First-principles data

## Rh (Fm-3m), cleavage through a sheet of Cu on Rh sites in the (111) plane, 4.0 Cu per nm² or 1 per 4 primitive cells of the plane, neutral cell, cut between atomic planes 2.19 Å apart
PBEsol on rescaled r2SCAN geometries results
remark: the same calculation in r2SCAN missed its lab check; may be of another magnetic state
segregation energy per Cu atom from the bulk to the relaxed fracture surface (negative for an embrittler): -0.35 eV
relative change in relaxed cleavage energy compared with the pristine crystal: -4.7 %